Simulation summary

At the GGA-PBEsol level, AlB2-type niobium diboride (P6/mmm, no. 191) shows a volume of 9 Å³ per atom.